Si0.5Ge0.5(100)-(2×1):H, one H per dimer atom, with an added O areal density of 19.6 nm⁻², recoil ejection of SiO from the surface, kick along the outward normal to the group SiO as a whole with ligands that it shared with its neighbours, which has 2 Si-O, 1 Si-Ge and 1 O-Si bonds to the surface and whose Si lies 4.75 Å below the highest atom, 1.22 nm² cell at 0 K, one trajectory after a recoil of 16.37 eV; r2SCAN molecular dynamics (remark: may be off, as the trajectory didn't conserve energy well); force pulling the SiO back (at 121.59 fs) -0.04 eV/Å; force pulling the SiO back (at 154.59 fs) 0.28 eV/Å; force pulling the SiO back (at 192.09 fs) 0.02 eV/Å; force pulling the SiO back (at 229.59 fs) -0.02 eV/Å; force pulling the SiO back (at 265.59 fs) -0.02 eV/Å
bare β-Si3N4(10-10) after 2 N → 3 O substitution at 3.0 nm⁻², recoil ejection of SiO from the surface, 20.83 eV outward normal kick, whole SiO moiety with shared ligands, anchored by 1 Si-N, 2 Si-O and 1 O-Si bonds, Si 1.04 Å below the highest atom, 1.32 nm² cell, 0 K, 1 trajectory; r2SCAN molecular dynamics; force pulling the SiO back (at 5.82 fs) 13.87 eV/Å; force pulling the SiO back (at 12.78 fs) 11.81 eV/Å; force pulling the SiO back (at 20.83 fs) 6.03 eV/Å; force pulling the SiO back (at 32.38 fs) 3.86 eV/Å; force pulling the SiO back (at 46.4 fs) 1.57 eV/Å; force pulling the SiO back (at 63.45 fs) 1.17 eV/Å